We ran r2SCAN+rVV10 on Sc5O2 (space group C2/c) and found that its mean atomic volume is 17 Å³ per atom. When InNbO3 (space group C2/m) is calculated with r2SCAN, the mean atomic volume is 17 Å³ per atom. We ran r2SCANh on monoclinic Na₄MgSi₂Se₆ (space group #5) and found that its mean atomic volume is 23 Å³ per atom. When LuCuIn (space group P-62m) is calculated with r2SCAN, the mean atomic volume is 20 Å³ per atom.